First-principles data

1. PdZnAl4 [I41/amd]: r2SCAN incompressibility 100 GPa
2. intermetallic Mn<sub>2</sub>Rh<sub>4</sub>GaAl [#123]: r2SCAN incompressibility 199 GPa